Computed values

N adsorbed on clean Rh(100), coverage 13.9 nm⁻², reaction NH3(g) → N(surface) + 3/2 H2(g), 1.15 nm² cell
functional: r2SCAN+rVV10
remark: this method missed its lab check; a rebuilt layer, which a real surface needn't reach; its electronic state is in doubt; r2SCAN+rVV10's magnetism here may be an artefact
mean reaction energy (from zero up to this coverage): 1.03 eV

O/H-Ge(111) (one H atop every surface Ge, 7.2 O per nm²), reaction O(g) → O(surface), 1.25 nm² cell
functional: RPBE//r2SCAN+rVV10
remark: r2SCAN+rVV10 missed its lab check on metals
mean reaction energy (from zero up to this coverage): -5.19 eV